Within HSEsol, Y$_2$RhGa$_6$ (#147) is found to have a density of states N(E) averaged over approximately E$_F$ ± 0.4 eV of 0.451 states/eV per atom.